Computed values

At the r²SCAN+rVV10 level, the hcp Ru(0001) / one sheet of graphene / fcc Rh(111) junction (stacking order bottom→top, 13:16:13 surface-cell matching, strains up to 0.8%, each layer's close-packed direction rotated by 14°, then 14°, relative to the one beneath, sheet aligned by its zigzag rows) (remark: an idealized interface; a layer is distorted or partly rebuilt) shows a Bader charge per area on the lower Ru (positive = electron loss) of 1.6 e/nm², a net Bader charge per area of the graphene of -2.5 e/nm² and a Bader charge per area on the upper Rh (positive = electron loss) of 0.9 e/nm².

At the DFT-r2SCAN level, the hcp-Ru(0001)/fcc-Rh(111) heterointerface (ordered bottom → top, strained ≤0.3%, close-packed directions in parallel) (remark: an idealized interface) shows a Bader charge per area on the lower Ru (positive = electron loss) of 1.3 e/nm² and a Bader charge per area on the upper Rh (positive = electron loss) of -1.3 e/nm².